DFT results

Task: estimate the PBEsol+DMFT result for Al2B2CrNb3 [P3m1, No. 156].
Answer: maximum PM-phase persistent d-shell moment 0.396 Bohr magnetons, largest instantaneous d-shell moment m_inst 1.997 Bohr magnetons and mass enhancement m*/m 1.246

Q: What does GFN1-xTB (tight binding) give for W2MoReSe8 [Imm2] (+2% biaxial strain in the (010) plane) (remark: doubtful: it relaxed to a cell whose proportions differ from the given one's by over 8%)?
A: The near-Fermi-level density of states (DOS, window half-width ≈ 0.4 eV) is 0.246 states/eV per atom, the strain energy per atom is 6.436 meV atom⁻¹ and the half-trace of the in-plane stress tensor (compression negative) is 2.846 GPa.

Task: estimate the DFT-PBEsol result for CrHO3Sr2 [Immm, No. 71] (remark: not the ground state).
Answer: bulk modulus K 121 GPa

Q: What does MACE-MPA-0 (machine-learned potential) give for Ag10AlAu2In3 [Pmmm, No. 47]?
A: The ΔHf is -0.07 eV/atom.

Task: estimate the DFT-r2SCAN result for BiSbSn2Te5 [P1, No. 1] (67% unlike-species pairs, P1 ordering).
Answer: relative energy E_rel (reference: Cm ordering) 2.056 meV atom⁻¹

Task: estimate the PET-OMAD-S (machine-learned potential) result for Hg3PbSTe3 [Pmm2, No. 25].
Answer: volume 34.5 Å³ per atom

Q: What does SCAN give for CdMg4S3Te2 [Imm2]?
A: The electron effective mass is 0.26 m₀.

Task: estimate the DFT (LDA) result for Pd2Ti [I4/mmm, No. 139] (at a pressure of 15 GPa).
Answer: near-Fermi-level density of states (DOS, window half-width ≈ 0.2 eV) 0.659 states/eV per atom and mean magnitude of the group velocity on the Fermi surface 3.431 10⁵ m/s